{"formula": "BaSr2Ga3", "sg": "P-1", "xc": "LDA", "remark": "doubtful: it includes the strain energy of another functional's geometry", "enthalpy of mixing ΔH_mix from the R-3m end members BaGa and SrGa [meV/atom]": 0.628}